Simulation summary

Task: estimate the DFT (r2SCAN) result for Si-doped InGaZnO4 (R3m, 11.1% of Ga sites substituted, 1.4×10²¹ cm⁻³) (Ga and Zn on separate crystal planes, periodically arranged neutral dopants, cell fixed to the undoped r2SCAN one, spin-orbit interaction omitted) (remark: the same calculation in HSE06 missed its lab check).
Answer: absorption-edge blueshift of the pristine host in the rigid-band approximation (RBA) at equivalent electron doping 1.350 eV, optical effective mass m*_opt from rigidly filling the undoped host's conduction band with as many electrons 0.467 mₑ and unscreened plasma frequency ħω_p (rigid-band model of the undoped host, same electron density) 2.01 eV

Q: What does TASK on r2SCAN geometries give for Si-doped InAs (F-43m, 5.6×10²⁰ cm⁻³, 3.12% of As sites substituted) (periodically arranged neutral impurities, cell dimensions from r2SCAN+rVV10 for the undoped crystal, no spin-orbit interaction) (remark: the same calculation in HSE06 missed its lab check)?
A: The ΔEBM (pristine host, rigid-band model, equal hole density) is 0.365 eV, the optical effective mass of the undoped host at the same hole concentration in the rigid-band approximation is 0.460 mₑ and the bare plasma frequency ωp of the pristine host under rigid-band p-type doping to the same carrier density is 1.29 eV.

Task: estimate the DFT (r2SCAN) result for heavily germanium-doped GaAs (F-43m, 1.4×10²¹ dopant atoms/cm³ on 6.25% of the arsenic sites) (without spin-orbit coupling, periodic arrangement of neutral dopant atoms, undoped bulk r2SCAN cell dimensions) (remark: the same calculation in HSE06 missed its lab check).
Answer: blue shift of the absorption edge 0.557 eV, optical m* for p-type carriers 0.422 mₑ and bare free-carrier plasmon energy 2.12 eV

Q: What does TASK on r2SCAN geometries give for ZnO:Al (P6₃mc) with [Al] = 5.9×10²⁰ cm⁻³ (1.39% of Zn sites) (without spin-orbit coupling, periodic arrangement of neutral dopant atoms, undoped bulk r2SCAN cell dimensions) (remark: the same calculation in HSE06 missed its lab check)?
A: The absorption-edge blueshift of the pristine host in the rigid-band approximation (RBA) at equivalent electron doping is 0.882 eV, the optical effective mass m*_opt from rigidly filling the undoped host's conduction band with as many electrons is 0.398 mₑ and the unscreened plasma frequency ħω_p (rigid-band model of the undoped host, same electron density) is 1.43 eV.

Q: What does TASK on r2SCAN geometries give for Si-doped GaAs (F-43m, 6.9×10²⁰ cm⁻³, 3.12% of As sites substituted) (without spin-orbit coupling, periodic arrangement of neutral dopant atoms, undoped bulk r2SCAN cell dimensions) (remark: the same calculation in HSE06 missed its lab check)?
A: The ΔEBM (pristine host, rigid-band model, equal hole density) is 0.421 eV, the optical effective mass of the undoped host at the same hole concentration in the rigid-band approximation is 0.400 mₑ and the bare plasma frequency ωp of the pristine host under rigid-band p-type doping to the same carrier density is 1.54 eV.

Q: What does DFT (r2SCAN) give for Se-doped InAs (F-43m, 5.6×10²⁰ cm⁻³, 3.12% of As sites substituted) (periodically arranged neutral impurities, cell dimensions from r2SCAN+rVV10 for the undoped crystal, no spin-orbit interaction) (remark: the same calculation in HSE06 missed its lab check; the sampled k-points may miss some valleys)?
A: The blue shift of the absorption edge of the undoped host at the same electron concentration in jellium is 1.417 eV, the conductivity effective mass of the undoped host with an equal electron concentration in jellium is 0.237 mₑ and the unscreened plasma frequency of the undoped host with the same number of electrons in a jellium background is 1.80 eV.

Q: What does HSE06 on r2SCAN geometries give for heavily beryllium-doped GaAs (F-43m, 1.4×10²¹ dopant atoms/cm³ on 6.25% of the gallium sites) (without spin-orbit coupling, periodic arrangement of neutral dopant atoms, undoped bulk r2SCAN cell dimensions) (remark: this method missed its lab check)?
A: The blue shift of the absorption edge is 0.683 eV, the optical m* for p-type carriers is 0.433 mₑ and the bare free-carrier plasmon energy is 2.09 eV.

Task: estimate the TASK on r2SCAN geometries result for Ge-doped GaAs (F-43m, 3.4×10²⁰ cm⁻³, 1.56% of As sites substituted) (without spin-orbit coupling, periodic arrangement of neutral dopant atoms, undoped bulk r2SCAN cell dimensions) (remark: the same calculation in HSE06 missed its lab check).
Answer: ΔEBM (pristine host, rigid-band model, equal hole density) 0.284 eV, optical effective mass of the undoped host at the same hole concentration in the rigid-band approximation 0.385 mₑ and bare plasma frequency ωp of the pristine host under rigid-band p-type doping to the same carrier density 1.11 eV

Task: estimate the DFT (r2SCAN) result for Ge (Fd-3m) with Al on 0.463% of the Ge sites (2.0×10²⁰ cm⁻³) (periodic array of neutral dopants, at the undoped r2SCAN lattice, no spin-orbit coupling, conduction band edge taken at L) (remark: the same calculation in HSE06 missed its lab check).
Answer: blue shift of the absorption edge 0.340 eV, optical m* for p-type carriers 0.261 mₑ and bare free-carrier plasmon energy 1.03 eV

Task: estimate the LAK on r2SCAN geometries result for Ia-3 In2O3 with 9.5×10²⁰ F atoms/cm³ occupying 2.08% of the O positions (without spin-orbit coupling, periodic arrangement of neutral dopant atoms, undoped bulk r2SCAN cell dimensions) (remark: the same calculation in HSE06 missed its lab check).
Answer: absorption-edge blueshift of the pristine host in the rigid-band approximation (RBA) at equivalent electron doping 1.184 eV, optical effective mass m*_opt from rigidly filling the undoped host's conduction band with as many electrons 0.392 mₑ and unscreened plasma frequency ħω_p (rigid-band model of the undoped host, same electron density) 1.83 eV

Q: What does LAK on r2SCAN geometries give for SnO2 (P42/mnm) with a substitutional chlorine concentration of 1.1×10²¹ cm⁻³ (2.08% of the oxygen positions) (periodic dopants (q = 0, site sym. mm2), undoped r2SCAN cell, w/o SOC) (remark: the same calculation in HSE06 missed its lab check; another form is close in energy, and other methods may prefer it)?
A: The absorption-edge blueshift of the pristine host in the rigid-band approximation (RBA) at equivalent electron doping is 1.445 eV, the optical effective mass m*_opt from rigidly filling the undoped host's conduction band with as many electrons is 0.408 mₑ and the unscreened plasma frequency ħω_p (rigid-band model of the undoped host, same electron density) is 1.97 eV.

Task: estimate the TASK on r2SCAN geometries result for SnO2 (P42/mnm) with H on 1.56% of the O sites (8.6×10²⁰ cm⁻³) (periodic array of neutral dopants, at the undoped r2SCAN lattice, no spin-orbit coupling) (remark: the same calculation in HSE06 missed its lab check).
Answer: absorption-edge blueshift of the pristine host in the rigid-band approximation (RBA) at equivalent electron doping 1.202 eV, optical effective mass m*_opt from rigidly filling the undoped host's conduction band with as many electrons 0.388 mₑ and unscreened plasma frequency ħω_p (rigid-band model of the undoped host, same electron density) 1.75 eV

Task: estimate the LAK on r2SCAN geometries result for Si-doped GaAs (F-43m, 6.9×10²⁰ cm⁻³, 3.12% of Ga sites substituted) (without spin-orbit coupling, periodic arrangement of neutral dopant atoms, undoped bulk r2SCAN cell dimensions) (remark: the same calculation in HSE06 missed its lab check; the sampled k-points may miss some valleys).
Answer: blue shift of the absorption edge of the undoped host at the same electron concentration in jellium 0.636 eV, conductivity effective mass of the undoped host with an equal electron concentration in jellium 0.211 mₑ and unscreened plasma frequency of the undoped host with the same number of electrons in a jellium background 2.12 eV

Task: estimate the DFT (r2SCAN) result for ZnO (P63mc) at a doping level of 1.2×10²¹ cm⁻³ (2.78% substitution of Zn by Mo) (neutral dopants in a periodic supercell, lattice constants fixed at the undoped r2SCAN values, 3m site symmetry, without SOC) (remark: the same calculation in HSE06 missed its lab check).
Answer: absorption-edge blueshift of the pristine host in the rigid-band approximation (RBA) at equivalent electron doping 1.891 eV, optical effective mass m*_opt from rigidly filling the undoped host's conduction band with as many electrons 0.566 mₑ and unscreened plasma frequency ħω_p (rigid-band model of the undoped host, same electron density) 2.39 eV

Task: estimate the DFT (r2SCAN) result for Si-doped GaAs (F-43m, 8.1×10²⁰ cm⁻³, 3.7% of As sites substituted) (without spin-orbit coupling, periodic arrangement of neutral dopant atoms, undoped bulk r2SCAN cell dimensions) (remark: the same calculation in HSE06 missed its lab check).
Answer: blue shift of the absorption edge 0.433 eV, optical m* for p-type carriers 0.412 mₑ and bare free-carrier plasmon energy 1.65 eV

Q: What does LAK on r2SCAN geometries give for InGaZnO4 (R3m) with Hf on 6.25% of the In sites (7.7×10²⁰ cm⁻³) (crystal with Ga and Zn in separate layers, periodic array of neutral dopants, at the undoped r2SCAN lattice, site symmetry 3m, no spin-orbit coupling) (remark: the same calculation in HSE06 missed its lab check; another form is close in energy, and other methods may prefer it)?
A: The absorption-edge blueshift of the pristine host in the rigid-band approximation (RBA) at equivalent electron doping is 0.979 eV, the optical effective mass m*_opt from rigidly filling the undoped host's conduction band with as many electrons is 0.394 mₑ and the unscreened plasma frequency ħω_p (rigid-band model of the undoped host, same electron density) is 1.64 eV.